Computed values

## TlYbS2 (P6_3/mmc, hexagonal)
PBEsol results
θ_D from elastic constants: 225.6 K

## RbTlIn2Cl4 (P2/m)
PBEsol results
θ_D from elastic constants: 134.3 K

## Zr2Pt2GaBi (I-42d, tetragonal)
PBEsol results
θ_D from elastic constants: 273.8 K

## LiYbSe2 (R-3m, rhombohedral)
BEEF-vdW results
θ_D from elastic constants: 246.4 K

## ZnPo (P6_3mc, hexagonal)
PBEsol results
θ_D from elastic constants: 164.1 K

## InCu2SnBi (C2/m, monoclinic)
PBEsol results
θ_D from elastic constants: 182.2 K

## Pd2CdAuZn (Cmcm, orthorhombic)
PBEsol results
θ_D from elastic constants: 262.2 K

## Li2Pb2Se3 (C2/m)
r²SCAN results
θ_D from elastic constants: 180.6 K

## Sr2BiI (R-3m, rhombohedral)
rev-vdW-DF2 results
θ_D from elastic constants: 154.8 K

## InAl5As5Sb (Cm, monoclinic)
MACE-MPA-0 (machine-learned potential) results
θ_D from elastic constants: 303.2 K

## Cs2AgAuSe2 (P-6m2, hexagonal)
LDA+SOC results
θ_D from elastic constants: 173.5 K

## K2ZrF4Br2 (I4/mmm, tetragonal)
LDA results
θ_D from elastic constants: 152.5 K

## WCo2Cu (I4/mmm)
PBEsol results
θ_D from elastic constants: 442.9 K

## RhCuAl2 (P4/mmm)
PBEsol results
θ_D from elastic constants: 457.7 K

## BaZn2 (Imma)
HSE06 results
θ_D from elastic constants: 129.3 K

## HgAt2 (I-42d, tetragonal)
LDA results
θ_D from elastic constants: 84.85 K

## Nb2V2C3 (C2/m, monoclinic)
PBEsol results
θ_D from elastic constants: 684.6 K

## ordered MgSn0.5Ge0.5P2 (I-4, tetragonal)
r²SCAN results
θ_D from elastic constants: 368.8 K

## Sr2AsCl (R-3m, rhombohedral)
BEEF-vdW results
θ_D from elastic constants: 221.5 K

## La2AgAuIn4 (Amm2, orthorhombic)
HSE06 results
θ_D from elastic constants: 221.2 K

## BeHg2ZnTe4 (P-4m2, tetragonal)
r²SCAN results
θ_D from elastic constants: 184.7 K

## ordered Li0.5Na0.5BiSe2 (P2/m, monoclinic)
r²SCAN results
θ_D from elastic constants: 221.6 K

## CuScSe2 (P3m1, trigonal)
PBEsol results
θ_D from elastic constants: 292.4 K

## MnP-type PdSi (Pnma, orthorhombic), under 3 GPa
PBEsol results
θ_D from elastic constants: 413.9 K

## Y2NiZn (P4/mmm)
r²SCAN results
θ_D from elastic constants: 296.5 K

## Ag2Se (Cmcm, orthorhombic)
PBEsol results
θ_D from elastic constants: 135.3 K
experiment: Ag2Se (P212121): Debye temperature = 141 K (298 K)

## Hf3Ti2In3 (Immm, orthorhombic)
HSE06 results
θ_D from elastic constants: 284.0 K

## In4AlP4Sb (Imm2)
SevenNet-l3i5 (machine-learned potential) results
θ_D from elastic constants: 283.2 K

## Lu6CN2 (C2/m, monoclinic)
r²SCAN results
θ_D from elastic constants: 280.1 K

## ordered ZnSe0.2Te0.8 (I-4m2, tetragonal)
r²SCAN results
θ_D from elastic constants: 237.9 K

## Ru7Al3 (C2/m, monoclinic)
PBEsol results
θ_D from elastic constants: 464.3 K

## GdCoGe3 (Cmmm, orthorhombic)
PET-OMat-S (machine-learned potential) results
θ_D from elastic constants: 321.0 K